r²SCAN for the defects, against the other code's G0W0 band edges gives pyrite-type zinc dioxide a p-type doping limit above the G0W0 VBM of -0.11 eV.
r²SCAN for the defects, against the other code's G0W0 band edges gives tetragonal La$_{2}$Ti$_{3}$O$_{9}$ in I4/mcm a p-type doping limit above the G0W0 VBM of 2.25 eV and an n-type doping limit below the G0W0 CBM of -0.18 eV.
r²SCAN for the defects, against the other code's G0W0 band edges gives Cd4Al6O13 in I-43m a p-type doping limit above the G0W0 VBM of 2.32 eV and an n-type doping limit below the G0W0 CBM of -1.06 eV.
r²SCAN for the defects, against the other code's G0W0 band edges gives cubic Y$_{3}$BiO$_{6}$ in Ia-3 a p-type doping limit above the G0W0 VBM of 0.79 eV and an n-type doping limit below the G0W0 CBM of 1.72 eV.
r²SCAN for the defects, against the other code's G0W0 band edges gives ZrCuSiAs-type LaZnAsO a p-type doping limit above the G0W0 VBM of -0.44 eV and an n-type doping limit below the G0W0 CBM of 0.13 eV.
r²SCAN for the defects, against the other code's G0W0 band edges gives tetragonal CaLaAlO$_{4}$ in I4mm a p-type doping limit above the G0W0 VBM of 1.83 eV and an n-type doping limit below the G0W0 CBM of 0.45 eV.
r²SCAN+rVV10 for the defects, against the other code's G0W0 band edges gives monoclinic calcium dioxide in C2/c a p-type doping limit above the G0W0 VBM of 0.10 eV.
r²SCAN for the defects, against the other code's G0W0 band edges predicts that orthorhombic In$_{4}$Ga$_{2}$O$_{9}$ in Cmcm has a p-type doping limit above the G0W0 VBM of 1.93 eV and an n-type doping limit below the G0W0 CBM of -1.91 eV.
r²SCAN+rVV10 for the defects, against the other code's G0W0 band edges gives Ba2SrTeO6 in C2/m a p-type doping limit above the G0W0 VBM of 1.47 eV and an n-type doping limit below the G0W0 CBM of 1.70 eV.
r²SCAN for the defects, against the other code's G0W0 band edges predicts that tetragonal YZnAsO in P4/nmm has a p-type doping limit above the G0W0 VBM of -0.14 eV and an n-type doping limit below the G0W0 CBM of 0.76 eV.
r²SCAN for the defects, against the other code's G0W0 band edges gives Mg3Zn5Pt4O16 in Cm a p-type doping limit above the G0W0 VBM of 1.22 eV and an n-type doping limit below the G0W0 CBM of 1.09 eV.
r²SCAN for the defects, against the other code's G0W0 band edges predicts that KBiO3 in R-3 has a p-type doping limit above the G0W0 VBM of 2.18 eV and an n-type doping limit below the G0W0 CBM of -1.33 eV.